Computed values

Compound; System; Theory; Remark; Result
NH3 on GaN(0001) where each top Ga atom carries either OH (three in four) or H2O (one in four); coverage 0.95 per nm², intact; RPBE-D3//r2SCAN+rVV10; "not checked against measurements; the slab has an unscreened polarization field; the surface is metastable, as it has a lower form; at best metastable, as a reacted form is lower in r2SCAN+rVV10"; adsorption energy, defined as E(adsorbate/surface) − E(surface) − E(free adsorbate) -0.56 eV
RuCp2 adsorbed on chlorinated monoclinic HfO2(-111), with 2.3 terminal Cl and 6.9 bridging Cl per nm²; coverage 0.76 per nm², intact; HSE06-D3//r2SCAN+rVV10; not checked against measurements; adsorption energy, defined as E(adsorbate/surface) − E(surface) − E(free adsorbate) -0.59 eV
SiH3N(CH3)2/δ-Ni2Si(100) (Ni-terminated, axes b < a < c); -; optB88-vdW//rev-vdW-DF2; "the same calculation in rev-vdW-DF2 missed its lab check; some starts fell apart, so it may be short-lived"; "energy of adsorption (negative = exothermic) -2.16 eV; formation energy relative to CH4(g), NH3(g), SiH4(g) and H2(g) -0.58 eV"
HCl on Si(111) terminated by one CH3 group per surface Si atom; coverage 0.87 per nm², intact; HSE06-D3//r2SCAN+rVV10; not checked against measurements; adsorption energy, defined as E(adsorbate/surface) − E(surface) − E(free adsorbate) -0.15 eV
AlH3(N(CH3)3) adsorbed on Al-terminated θ-CuAl2(001); -; rev-vdW-DF2; this method missed its lab check; "energy of adsorption (negative = exothermic) -1.75 eV; formation energy relative to Al(s), CH4(g), NH3(g) and H2(g) 0.86 eV"
HfBr4 adsorbed on a-Si2N2O (1.7 NH2 nm⁻², 3.4 OH nm⁻², 3.4 NH nm⁻²); coverage 0.85 per nm², intact; RPBE-D3//r2SCAN+rVV10; "not checked against measurements; one small patch, and a learned potential made the glass; the surface is metastable, as it has a lower form"; adsorption energy, defined as E(adsorbate/surface) − E(surface) − E(free adsorbate) -1.43 eV
trifluoroacetylacetone (enol) adsorbed on bare cubic TaN(100), distorted; coverage 0.65 per nm², intact; r2SCAN+rVV10; "this method missed its lab check; the thin slab distorts; the surface is metastable, as it has a lower form"; adsorption energy, defined as E(adsorbate/surface) − E(surface) − E(free adsorbate) -4.02 eV
TiI4/C54-TiSi2(111) (Si termination, Cl precoverage 10.3 nm⁻²); 1.36 nm² cell; RPBE//rev-vdW-DF2; "the same calculation in rev-vdW-DF2 missed its lab check on clean surfaces; the surface itself rearranges; the layer rearranges into a lower form than its reference; it may split as it lands; the layer has a lower arrangement that the search missed; may include a further rebuilding of the surface"; energy of adsorption (negative = exothermic) 0.31 eV
HBr/α-cristobalite SiO2(101) with 4.9 Si–CH3 nm⁻²; coverage 0.61 per nm², intact; ωB97M-V//r2SCAN+rVV10; not checked against measurements; adsorption energy, defined as E(adsorbate/surface) − E(surface) − E(free adsorbate) -0.28 eV
Se(SiMe3)2 adsorbed on hydroxylated α-Al2O3(0001), with 15.3 bridging OH per nm²; coverage 0.73 per nm², intact; HSE06-D3//r2SCAN+rVV10; not checked against measurements; adsorption energy, defined as E(adsorbate/surface) − E(surface) − E(free adsorbate) -1.10 eV
Al(C2H5)Cl2 adsorbed on the Al/Ir termination of IrAl(110); -; RPBE//rev-vdW-DF2; the same calculation in rev-vdW-DF2 missed its lab check; "energy of adsorption (negative = exothermic) -0.91 eV; formation energy relative to Al(s), CH4(g), HCl(g) and H2(g) -1.40 eV"
1,5-cyclooctadiene adsorbed on bare Cu(111); coverage 1.14 per nm², intact; vdW-DF2; the same calculation in r2SCAN+rVV10 missed its lab check; adsorption energy, defined as E(adsorbate/surface) − E(surface) − E(free adsorbate) -0.56 eV
AlCl adsorbed on Al/Ni-terminated NiAl(110) precovered with 10.7 O per nm²; 0.94 nm² cell; RPBE//rev-vdW-DF2; the same calculation in rev-vdW-DF2 missed its lab check on clean surfaces; "energy of adsorption (negative = exothermic) -3.36 eV; ΔΔE_ads vs. clean surface (positive = weaker binding) -1.35 eV"
adsorbed N2O on Co(0001); -; r2SCAN+rVV10//rev-vdW-DF2; "the same calculation in rev-vdW-DF2 missed its lab check; some starts fell apart, so it may be short-lived"; "energy of adsorption (negative = exothermic) -0.93 eV; energy of formation from NH3(g), H2O(g) and H2(g) 3.95 eV"
SiCl4 on the pristine bixbyite In2O3 (111) surface; coverage 0.56 per nm², intact; RPBE-D3//r2SCAN+rVV10; "not checked against measurements; at best metastable, as a reacted form is lower in r2SCAN+rVV10"; adsorption energy, defined as E(adsorbate/surface) − E(surface) − E(free adsorbate) -0.54 eV
SiH4 adsorbed on the (010) surface of NiSi with mixed Ni/Si termination (lattice parameters b < a < c); -; optB88-vdW//rev-vdW-DF2; "the same calculation in rev-vdW-DF2 missed its lab check; some starts fell apart, so it may be short-lived"; energy of adsorption (negative = exothermic) -0.69 eV
Al(CH3CH(CH2)CH3)F2* on Al-terminated Al3Ti(110); -; RPBE//rev-vdW-DF2; the same calculation in rev-vdW-DF2 missed its lab check; "energy of adsorption (negative = exothermic) -1.07 eV; formation energy relative to Al(s), CH4(g), HF(g) and H2(g) -0.46 eV"
cyclo[CH2CH2CH2CH2CH2CH2] adsorbed on Ru(10-15); -; r2SCAN+rVV10//rev-vdW-DF2; the same calculation in rev-vdW-DF2 missed its lab check; "energy of adsorption (negative = exothermic) -1.05 eV; formation energy ΔE_f with respect to gaseous CH4 and H2 3.29 eV"
adsorbed CF2 on β-Ga2O3(010) after fluorination to 2.9 terminal plus 8.7 bridging F per nm²; coverage 0.73 per nm², intact; r2SCAN+rVV10 in VASP; "not checked against measurements; the surface is metastable, as it has a lower form; a bond of the surface opens"; adsorption energy, defined as E(adsorbate/surface) − E(surface) − E(free adsorbate) -1.92 eV
adsorbed CF4 on Ir(111); -; optB88-vdW//rev-vdW-DF2; the same calculation in rev-vdW-DF2 missed its lab check; "energy of adsorption (negative = exothermic) -0.23 eV; energy of formation from HF(g), CH4(g) and H2(g) 2.23 eV"
MgCp2 adsorbed on bare Rh(111); coverage 1.01 per nm², intact; r2SCAN+rVV10; "this method missed its lab check; partly dissociated, with a bond stretched by over 18%; at best metastable, as a reacted form is lower in r2SCAN+rVV10"; adsorption energy, defined as E(adsorbate/surface) − E(surface) − E(free adsorbate) -2.68 eV
NH3 adsorbed on amorphous Si3N4 with 4.3 F and 4.3 NH per nm²; coverage 0.86 per nm², intact; HSE06-D3//r2SCAN+rVV10; "not checked against measurements; one small patch, and a learned potential made the glass; the surface is metastable, as it has a lower form"; adsorption energy, defined as E(adsorbate/surface) − E(surface) − E(free adsorbate) -0.79 eV
Hf(NMe2)4 adsorbed on bare GaAs(110); coverage 0.74 per nm², intact; rev-vdW-DF2//r2SCAN+rVV10; the same calculation in r2SCAN+rVV10 missed its lab check; adsorption energy, defined as E(adsorbate/surface) − E(surface) − E(free adsorbate) -1.46 eV
N2 on clean TiN(100); coverage 0.86 per nm², intact; RPBE; "the same calculation in r2SCAN+rVV10 missed its lab check; the program warned about an electronic state"; adsorption energy, defined as E(adsorbate/surface) − E(surface) − E(free adsorbate) -0.12 eV